Computed values

Compound & Functional & Remark & E_d (hopping, easiest direction) [eV] \\
\hline
single Mo atom adsorbed on the Cu(111) surface at 1/4 ML N coverage & RPBE & not checked against measurements; the adatom is metastable, as it's lower once it enters or rearranges the surface; it may sink or react before it hops; the added element's arrangement is assumed & 2.039 \\